DFT results

## CH₃CH₂CHCH₂* dissociation to CH₃CHCHCH₂* + H* at the (0001) surface of ruthenium
harmonic transition-state theory on r2SCAN+rVV10//rev-vdW-DF2 results
remark: the same calculation in rev-vdW-DF2 missed its lab check on barriers
log10 k_fwd (s⁻¹) at 200 °C: 9.9
log10 k_fwd (s⁻¹) at 300 °C: 10.5
log10 k_fwd (s⁻¹) at 400 °C: 11.0
log10(k_rev/s⁻¹) at 300 °C, per site at unit coverages: 5.9
log10 γ at 300 °C, γ = reaction probability per gas-surface collision: 0.0